compound  space group  functional  remark  energy of mixing from BaSrBi6 and BaSrSb6 in the P4/mmm structure [meV/atom]
BaSrBi5Sb  P4/mmm  DFT-PBE  doubtful: the cell and its end members may not have kept one structure  -4.252